Simulation summary

We ran DFT (PBEsol) on Sc3In3YN7 (R3m) and found that its single-crystal elastic constant C13 is 99.98 GPa, its single-crystal elastic constant C33 is 350.8 GPa, its single-crystal elastic constant C44 is 85.84 GPa, its Hill-averaged Poisson ratio is 0.264, its longitudinal wave speed cL in a polycrystal is 7.172 km/s and its transverse acoustic velocity vT in polycrystalline form is 4.064 km/s.

We ran DFT (PBEsol) on ZnAlBS4 (I-4) and found that its single-crystal elastic constant C13 is 58.16 GPa, its single-crystal elastic constant C33 is 91.46 GPa, its single-crystal elastic constant C44 is 51.37 GPa, its Hill-averaged Poisson ratio is 0.283, its longitudinal wave speed cL in a polycrystal is 6.059 km/s and its transverse acoustic velocity vT in polycrystalline form is 3.334 km/s.

When CoPdNi2In (P3m1) is calculated with DFT (PBEsol), the single-crystal elastic constant C13 is 101.6 GPa, the single-crystal elastic constant C33 is 229.3 GPa, the single-crystal elastic constant C44 is 53.20 GPa, the largest local magnetic moment (spin contribution) is 1.876 μ_B, the Hill-averaged Poisson ratio is 0.386 and the longitudinal wave speed cL in a polycrystal is 4.664 km/s.

We ran DFT (PBEsol) on KLi2SbS4 (I-42m) and found that its single-crystal elastic constant C13 is 17.97 GPa, its single-crystal elastic constant C33 is 28.44 GPa, its single-crystal elastic constant C44 is 14.76 GPa, its Hill-averaged Poisson ratio is 0.275, its longitudinal wave speed cL in a polycrystal is 4.128 km/s and its transverse acoustic velocity vT in polycrystalline form is 2.301 km/s.

When InAl4Sb3As2 (I-4m2) is calculated with DFT (LDA), the single-crystal elastic constant C13 is 45.91 GPa, the single-crystal elastic constant C33 is 86.81 GPa, the single-crystal elastic constant C44 is 39.85 GPa, the Hill-averaged Poisson ratio is 0.279, the Vickers hardness (empirical model) is 4.691 GPa and the longitudinal wave speed cL in a polycrystal is 4.742 km/s.

When Ba4N2FI (R-3m) is calculated with hybrid DFT (HSE06), the single-crystal elastic constant C13 is 26.32 GPa, the single-crystal elastic constant C33 is 72.16 GPa, the single-crystal elastic constant C44 is 18.75 GPa, the Hill-averaged Poisson ratio is 0.297, the longitudinal wave speed cL in a polycrystal is 3.560 km/s and the transverse acoustic velocity vT in polycrystalline form is 1.914 km/s.

When CuSiP2 (P-4m2) is calculated with DFT (LDA), the single-crystal elastic constant C13 is 91.02 GPa, the single-crystal elastic constant C33 is 180.5 GPa, the single-crystal elastic constant C44 is 62.24 GPa, the Hill-averaged Poisson ratio is 0.329, the longitudinal wave speed cL in a polycrystal is 6.687 km/s and the transverse acoustic velocity vT in polycrystalline form is 3.373 km/s.

We ran DFT (LDA) on Ti2Pt2GePb (R3m) and found that its single-crystal elastic constant C13 is 113.7 GPa, its single-crystal elastic constant C33 is 243.4 GPa, its single-crystal elastic constant C44 is 52.94 GPa, its Hill-averaged Poisson ratio is 0.341, its longitudinal wave speed cL in a polycrystal is 4.501 km/s and its transverse acoustic velocity vT in polycrystalline form is 2.213 km/s.